First-principles data

| crystal | functional | remark | result |
|---|---|---|---|
| glassy Pb19.6Nb11.8Bi7.8O60.8 | r2SCAN with HSE06's shift | a learned potential made the glass | calculated Tauc gap 3.51 eV; refractive index at 633 nm 2.267 |
| glassy Ta12.9Al12.2La9.8O65.2 | a learned potential | - | density 6.122 g/cm³; number density 72.87 atoms/nm³; mean coordination of the cations 5.825 |
| glassy Hf22.4Al9.6Si8O30N30 | r2SCAN+rVV10 | a learned potential made the glass | density 7.320 g/cm³; Young's modulus 166 GPa; mean coordination of the cations 5.14; mean bond length 2.014 Å; formation energy -2.44 eV/atom |
| amorphous Si68B17La15 oxynitride with 60% N | DFT (r2SCAN) | a learned potential made the glass | static dielectric constant 9.81 |
| amorphous Ge37As6Te57 | r2SCAN with HSE06's shift | a learned potential made the glass | refractive index at 1550 nm 4.819 |
| glassy germanium-antimony-tellurium-sulfur (18 at.% Ge, 26 at.% Sb, 9 at.% Te and 47 at.% S) | r2SCAN+rVV10 | a learned potential made the glass | density 4.160 g/cm³; Young's modulus 22.0 GPa; mean coordination 2.65; mean bond length 2.481 Å; formation energy -0.165 eV/atom |
| amorphous Bi44Pb36Ba20 oxide | r2SCAN+rVV10 | a learned potential made the glass | density 7.289 g/cm³; Young's modulus 28.3 GPa; mean coordination of the cations 4.43; mean bond length 2.368 Å; formation energy -1.55 eV/atom |
| glassy Zn20.2Mg8.9W8.1Ge3.2O59.7 | r2SCAN with HSE06's shift | a learned potential made the glass | calculated Tauc gap 3.78 eV; refractive index at 633 nm 1.906 |
| glassy Hf16Ta10.4Y6.2O67.4 | r2SCAN with HSE06's shift | a learned potential made the glass | calculated Tauc gap 5.01 eV; refractive index at 633 nm 2.092 |
| glassy Si14.6Y14.2Al10.7O48.4N12.1 | DFT (r2SCAN) | a learned potential made the glass | formation energy -2.891 eV/atom |
| glassy Al16.3B11Si10.6O62.1 | r2SCAN+rVV10 | a learned potential made the glass | density 2.461 g/cm³; Young's modulus 75.7 GPa; mean coordination of the cations 3.89; mean bond length 1.650 Å; formation energy -2.91 eV/atom |
| glassy La19.4Ti17.2O63.4 | r2SCAN with HSE06's shift | a learned potential made the glass | calculated Tauc gap 4.59 eV; refractive index at 633 nm 2.146 |